Simulation summary

Ba3Ca2O5 in #143 by DFT-r2SCAN -> formation energy -2.88 eV per atom
BaYAgTe3 in #63 by r2SCAN+rVV10 -> formation energy -1.49 eV per atom